{"compound": "Pb2CdSnTe4", "space_group": "Cmmm", "method": "GGA-PBEsol", "cell volume per atom [Å³/atom]": 31}
{"compound": "tetragonal carbon dioxide (CO2)", "space_group": "P42/mnm", "system": "pressurized to 2 GPa", "method": "HSE06+D3", "remark": "doubtful: two programs disagree under rVV10", "orientationally averaged effective hole mass (harmonic average) [m_0]": 2.522}